| Formula | Symmetry | Case | Method | Remark | Result |
|---|---|---|---|---|---|
| rock-salt magnesium selenide | - | substitutional Sb on the Mg site, substitution level 1/27 | r2SCAN+D3(BJ) | - | net magnetic moment of the simulation cell (spin only) 0.983 μB; largest atomic spin magnetic moment 0.323 μB |
| K2NiF4-type barium orthostannate | - | substitutional Re on the Sn site, substitution level 1/5 | v2-sregTM | - | net magnetic moment of the simulation cell (spin only) 3.015 μB |
| perovskite YTiO$_{3}$ | Pnma, no. 62 | substitutional P on the O site (5-fold site), substitution level 1/24 | r2SCAN+D3(BJ)-ATM | - | net magnetic moment of the simulation cell (spin only) 7 μB; largest atomic spin magnetic moment 0.727 μB |
| calcite (calcium carbonate) | - | substitutional B on the C site, substitution level 1/8 | optB88-vdW | - | net magnetic moment of the simulation cell (spin only) 0.994 μB; largest atomic spin magnetic moment 0.247 μB |
| Si$_{2}$CN$_{4}$ | Pc, no. 7 | substitutional Ge on the N site (3-fold site), substitution level 1/16 | MS-PBEl | - | net magnetic moment of the simulation cell (spin only) 0.999 μB; largest atomic spin magnetic moment 0.367 μB |
| Sc3Al3N2O6 | C2/m | neutral Sc vacancy (6-fold site), 28-atom cell | MS0 | doubtful: the moment doesn't fit the electron count, so bands are partly filled on this k-mesh | net magnetic moment of the simulation cell (spin only) 2.071 μB; largest atomic spin magnetic moment 0.576 μB |
| hexagonal delafossite ScCuO$_{2}$ | - | substitutional Hg on the Cu site, substitution level 1/8 | r2SCAN | - | net magnetic moment of the simulation cell (spin only) 1 μB; largest atomic spin magnetic moment 0.134 μB |
| RhPd$_{7}$ | Fm-3m, no. 225 | substitutional Cu on the Rh site, substitution level 1/4 | HSEsol | doubtful | net magnetic moment of the simulation cell (spin only) 18.28 μB |
| Al$_{8}$PAs$_{5}$Sb$_{2}$ | Cm, no. 8 | neutral missing Al atom (site 5 of 8), periodic cell with 32 atoms | PBEsol | doubtful | net magnetic moment of the simulation cell (spin only) 0.355 μB; largest atomic spin magnetic moment 0.043 μB |
| BaPbHf$_{2}$O$_{6}$ | Amm2, no. 38 | substitutional Cu on the Pb site, substitution level 1/4 | PBEsol | - | net magnetic moment of the simulation cell (spin only) 1 μB; largest atomic spin magnetic moment 0.555 μB |
| double perovskite Ba$_{2}$ScSbO$_{6}$ | - | substitutional P on the O site, substitution level 1/24 | r2SCAN+D3(BJ)-ATM | - | net magnetic moment of the simulation cell (spin only) 1 μB; largest atomic spin magnetic moment 0.416 μB |
| Ca2CoNi3P4 | P-4m2 | neutral Ca vacancy, 40-atom cell | PBEsol | doubtful | net magnetic moment of the simulation cell (spin only) 3.574 μB |
| ZnSnF6 | R-3 | Ga substituting for Sn, 1 in 4 | optB88-vdW | - | net magnetic moment of the simulation cell (spin only) 1 μB; largest atomic spin magnetic moment 0.097 μB |
| chalcopyrite silver gallium selenide | I-42d, no. 122 | substitutional Cu on the Ga site, substitution level 1/8 | TM | doubtful: the moment doesn't fit the electron count, so bands are partly filled on this k-mesh | net magnetic moment of the simulation cell (spin only) 0.997 μB; largest atomic spin magnetic moment 0.158 μB |
| tetragonal Cs2ThBr5I | I4mm | neutral interstitial H atom (H_i), supercell of 36 atoms | PBEsol | - | net magnetic moment of the simulation cell (spin only) 1 μB; largest atomic spin magnetic moment 0.769 μB |
| ZrNbO4F | P2221 | Cl substituting for O (next to 1 Nb), 1 in 16 | r2SCAN | doubtful | net magnetic moment of the simulation cell (spin only) 0.331 μB; largest atomic spin magnetic moment 0.078 μB |
| Cd$_{3}$HgS$_{3}$Se | Cm, no. 8 | substitutional Cu on the Hg site, substitution level 1/4 | BLYP+D3 | doubtful | net magnetic moment of the simulation cell (spin only) 0.473 μB; largest atomic spin magnetic moment 0.148 μB |
| Sr$_{3}$InCrO$_{6}$ | R-3c, no. 167 | substitutional Tl on the In site, substitution level 1/4 | TM | not the ground state | net magnetic moment of the simulation cell (spin only) 12 μB; largest atomic spin magnetic moment 2.724 μB |
| strontium stannate | Imma, no. 74 | substitutional P on the O site (4-fold site), 16.7% P-doped | optB88-vdW+SOC | - | net magnetic moment of the simulation cell (spin only) 0.998 μB; largest atomic spin magnetic moment 0.346 μB; highest atom-resolved orbital moment m$_{L}$ in absolute value 0.002 μB |
| thorium disulfide | Fm-3m, no. 225 | neutral missing Th atom, periodic cell with 48 atoms | LDA | doubtful: the moment doesn't fit the electron count, so bands are partly filled on this k-mesh | net magnetic moment of the simulation cell (spin only) 2.187 μB; largest atomic spin magnetic moment 0.120 μB |
| MnO2 | Fd-3m | neutral F interstitial, 24-atom cell | r2SCAN+rVV10 | not the ground state | net magnetic moment of the simulation cell (spin only) 25 μB; largest atomic spin magnetic moment 2.717 μB |
| TiS3 | P21/m | Co substituting for Ti, 1 in 8 | SOGGA | doubtful: the moment doesn't fit the electron count, so bands are partly filled on this k-mesh | net magnetic moment of the simulation cell (spin only) 0.769 μB; largest atomic spin magnetic moment 0.371 μB |
| P$_{2}$S$_{7}$ | P-1, no. 2 | substitutional Sb on the S site (site 3 of 7), substitution level 1/28 | PBEsol+D3(BJ) | - | net magnetic moment of the simulation cell (spin only) 1 μB; largest atomic spin magnetic moment 0.292 μB |
| CrZnSF5 | P1 | neutral O interstitial, 32-atom cell | r2SCAN | - | net magnetic moment of the simulation cell (spin only) 12 μB; largest atomic spin magnetic moment 2.541 μB |